First-principles data

Calculations on Sc2SnGeO5 (P3m1) with r2SCAN+rVV10 yield a theoretical E_gap of 0.15 eV.